Simulation summary

An O atom (neighbours Ga at 1.89 Å (which has 4 O), Zn at 2.00 Å (4 O), Zn at 2.04 Å (3 O), Zn at 2.11 Å (5 O); 2.8 Å from the defect) at an O vacancy (charge +2; the missing O was bonded to 1 Ga and 3 Zn; nearest metals Zn at 2.1 Å, Zn at 2.3 Å, Zn at 2.5 Å, Ga at 3.1 Å and Zn at 3.3 Å) in amorphous Ga-Zn oxide (Ga:Zn = 1:2) (1 eV broadening, energy scale calibrated to ZnO's measured peak) was studied in LAK with a full core hole on r2SCAN geometries (remark: such values missed their lab check; a learned potential made the glass; includes a lasting rearrangement of the glass), where its O K-edge absorption onset at a cross section of 0.25 Mb equals 531.86 eV, its O K-edge XAS intensity-weighted average energy (IWAE, 528–548 eV) equals 538.48 eV, its O K-edge XAS peak position (1st of 3 peaks) equals 533.5 eV, its energy of the 2nd of 3 peaks in the O K-edge XANES equals 535.8 eV and its O K-edge absorption peak energy (3rd of 3 peaks) equals 542.1 eV.

Within PBEsol on rescaled r2SCAN geometries, the substitutional Ru-Ru pair on Al sites in Al [Fm-3m, No. 225] (cell with 108 lattice sites, actual separation 4.83 Å, nominal site separation 4.88 Å, 2 mutual host neighbours) (remark: the same calculation in r2SCAN missed its lab check on indium's pairs in Cu and Ag; the interaction reaches far, so further shells and periodic images may matter; may not be converged with the k-mesh) is found to have a pair binding energy (positive when binding is favorable) of 0.082 eV.